Computed values

[HSE06] N replacing O, plus added H, near the interface of an amorphous Al2O3 layer on amorphous InGaZnO4, 0.6 Å into the amorphous InGaZnO4 from interface 2 (remark: one site in one model; a metastable level; the passivant doesn't stay bonded at the defect; includes a wider rearrangement of the stack; an unsure charge correction; this method missed its lab check): E(+5/+4) − EV, with EV of amorphous InGaZnO4 = 1.58 eV
[HISS] O_i point defect near the interface of a-HfO2 on a-InGaZnO4, 0.7 Å into the amorphous InGaZnO4 from interface 2, bonded to 1 Hf + 1 In + 1 O at charge +1, bonded to 2 Hf + 1 In at charge -2 (remark: one site in one model; the glass itself may hold the carrier; the defect moves or rebonds away from this site; the same calculation in HSE06 missed its lab check): E(0/-2) − EV, with EV of amorphous InGaZnO4 = 3.10 eV
[HSE06] N replacing O, plus added F, near the interface of an amorphous SiO2 layer on amorphous InGaZnO4, 3.0 Å into the amorphous InGaZnO4 from interface 1 (remark: one site in one model; a metastable level; the glass itself may hold the carrier; includes a wider rearrangement of the stack; its depth differs with its charge; this method missed its lab check): E(+1/0) − EV, with EV of amorphous InGaZnO4 = 2.45 eV